Computed values

Q: What does MACE-MPA-0+D3(BJ) (machine-learned potential) give for KNO2 [Imm2, No. 44]?
A: The lowest zone-center optical phonon frequency (negative if imaginary) is 98.21 cm-1.

Q: What does DFT-r2SCAN give for Cd2HgS3 [I-4m2, No. 119] (-1% biaxial strain in the (001) plane)?
A: The lowest zone-center optical phonon frequency (negative if imaginary) is 27.73 cm-1.

Q: What does rVV10 give for Cd4SSeTe2 [Pmm2]?
A: The lowest zone-center optical phonon frequency (negative if imaginary) is 29.67 cm-1.

Task: estimate the EAM (force field) result for Zr5CuPb3 [P63/mcm] (remark: doubtful: it relaxed to a cell whose proportions differ from the given one's by over 8%).
Answer: lowest zone-center optical phonon frequency (negative if imaginary) -52.16 cm-1

Task: estimate the DFT (LDA) result for GaAlNP [P3m1] (-3% biaxial strain in the (0001) plane).
Answer: lowest zone-center optical phonon frequency (negative if imaginary) 63.52 cm-1

Q: What does PET-OMat-S (machine-learned potential) give for SnFCl [P4/nmm, No. 129]?
A: The lowest zone-center optical phonon frequency (negative if imaginary) is -71.51 cm-1.

Task: estimate the vdW-DF2 result for BaAlSn [P-6m2, No. 187] (on the lattice of BaAlGe).
Answer: lowest zone-center optical phonon frequency (negative if imaginary) -104.8 cm-1

Task: estimate the CHGNet 0.3.0 (machine-learned potential) result for Nb3MoO6 [R3, No. 146].
Answer: lowest zone-center optical phonon frequency (negative if imaginary) -75.33 cm-1

Q: What does PET-OMat-S (machine-learned potential) give for TiRuIrAl [P4mm] (-1% uniaxial strain along [110])?
A: The lowest zone-center optical phonon frequency (negative if imaginary) is 136.1 cm-1.

Task: estimate the DFT-r2SCAN result for Pt2LaZn [P4/mmm, No. 123].
Answer: lowest zone-center optical phonon frequency (negative if imaginary) 52.58 cm-1

Task: estimate the EAM (force field) result for Co2CuAl3 [C2/m, No. 12] (remark: doubtful: it relaxed to a cell whose proportions differ from the given one's by over 8%).
Answer: lowest zone-center optical phonon frequency (negative if imaginary) 87.92 cm-1

Q: What does DFT-PBEsol give for antiperovskite Ti3InN (+1.5% uniaxial strain along [110])?
A: The lowest zone-center optical phonon frequency (negative if imaginary) is 155.1 cm-1.